Calculated properties

Crystal; Space group; Case; Theory; Calculated band gap [eV]; measured
Bi₂Se₃; R-3c, rhombohedral; (0001) surface, 13.0 Å film; HSE06; 1.38; bulk Bi2Se3 (tetradymite, R-3m): band gap = 0.27 eV (298 K)
Cd₄ZnS₄Se; R3m, rhombohedral; -; sX-LDA; 1.74; -
In₂Ga₂BAs₅; I-4m2, tetragonal; (100) surface, 7.9 Å film; HISS; 0.98; -
Mo₂Sb₃; C2/m, monoclinic; (100) surface, 17.8 Å film; LDA; 0.00; -